First-principles data

compound & space group & method & result \\
\hline
Ba$_{2}$AgIn$_{4}$Al$_{3}$ & P$\bar{4}$m2 & DFT-r2SCAN & calculated bandgap energy 0.00 eV \\
CoPaI$_{6}$ & P$\bar{3}$1m & r2SCAN+U+rVV10 & E$_{f}$ -0.83 eV per atom \\
ZrFe$_{2}$Pd$_{8}$ & C2/m & DFT-HSE06 & calculated bandgap energy 0.00 eV \\
Hf$_{3}$Pd$_{4}$P$_{4}$ & Pm & DFT-HSE06 & calculated bandgap energy 0.00 eV \\
Tl$_{3}$VBr$_{6}$ & P2$_{1}$/c & r2SCAN+U+rVV10 & Tl 6s orbital occupancy per atom 1.9; band center ε_6s − E$_{VBM}$ of occupied Tl states -3.66 eV; Tl 6p orbital occupancy per atom 0.8; V 3d orbital occupancy per atom 3.4; band center ε_3d − E$_{VBM}$ of occupied V states -1.89 eV; Br 4p orbital occupancy per atom 5.4 \\
Ti$_{5}$B$_{2}$As & I4/mcm & DFT-r2SCAN & average volume of titanium atoms by Bader partitioning 11.1 Å3; average volume of boron atoms by Bader partitioning 14.0 Å3; average volume of arsenic atoms by Bader partitioning 23.9 Å3 \\
Y2HfZrAs4 & P2/m & DFT-r2SCAN & E$_{f}$ -1.51 eV per atom \\
Ba3Bi2 & P-3m1 & r2SCAN+rVV10 & nearest-neighbour bond length d(Ba–Bi) 3.52 angstrom \\